crystal & space group & system & theory & remark & max. power factor/τ (T = 300 K) [×10¹⁰ W/(m K² s)] & max. power factor/τ (T = 600 K) [×10¹⁰ W/(m K² s)] & max. power factor/τ (T = 900 K) [×10¹⁰ W/(m K² s)] \\
\hline
ZnO & F-43m & holes & r²SCAN + spin-orbit coupling & The undoped crystal's own electrons and holes change the coefficient by 10 μV/K or more up to 10¹⁸ per cm³ at 900 K, and the second set's often at heavier doping and lower temperature too. Those values hang on the gap, and on giving electrons and holes the same relaxation time. r2SCAN usually makes a gap too narrow. HSE06 gives these bands a gap of 2.39 eV & 21 & 54 & 86 \\